{"compound": "a Si vacancy near the interface of Al2O3 on 4H-SiC(0001)", "system": "5.9 Å into the 4H-SiC from interface 1, the Si face, (0001), of 4H-SiC against Al2O3, at a site bonded to 4 C", "method": "HSE06", "remark": "one site in one model; one charge is only metastable; this method missed its lab check", "transition level above valence band of 4H-SiC (-3/-4) [eV]": 3.17, "transition level below conduction band of 4H-SiC (-3/-4) [eV]": -0.04, "transition level above valence band of amorphous Al2O3 (-3/-4) [eV]": 4.67, "transition level below conduction band of amorphous Al2O3 (-3/-4) [eV]": 0.77}
{"compound": "c-Si", "system": "Sn-Au pair (Sn_{Si}–Au_{Si}), charge +1, spin 1, about C3v symmetry, nucleus: Sn with 3 Si at 2.54 Å and 1 Au at 2.70 Å, part of the defect, 2.7 Å from the atom with the most spin", "method": "PBEsol on HSE06 geometries", "remark": "the ground state is unsure", "net spin on the atom (in its Voronoi cell) [electrons]": 0.024}
{"compound": "Mg monomer on Al(100)", "method": "transition-state theory on r²SCAN+rVV10", "remark": "this method missed its lab check on barriers", "rate per path of hopping in the easiest direction (25 °C) [s⁻¹]": 200000, "rate per path of hopping in the easiest direction (100 °C) [s⁻¹]": 6.6e+06, "rate per path of hopping in the easiest direction (250 °C) [s⁻¹]": 3.7e+08, "rate per path of hopping in the easiest direction (400 °C) [s⁻¹]": 3.4e+09}
{"compound": "shorted capacitor of polar (Pca21) Hf0.5Zr0.5O2 (001) on Ti-ended TiN(111) and under Pd(111)", "system": "8 cation planes thick, ordered alloy, rock-salt TiN and fcc Pd strained to fit the film, abrupt single-domain model, polarization counted from cubic fluorite, polarized away from the top interface, at the interface that the polarization points away from", "method": "r²SCAN+rVV10", "remark": "not checked against measurements; the top electrode is strained by up to 5.4%; the film became distorted at an interface", "areal density of contacts from the film's Zr to the electrode's Pd [per nm²]": 11.4, "shortest length of contacts from the film's Zr to the electrode's Pd [Å]": 3.06, "mean length of contacts from the film's Zr to the electrode's Pd [Å]": 3.32}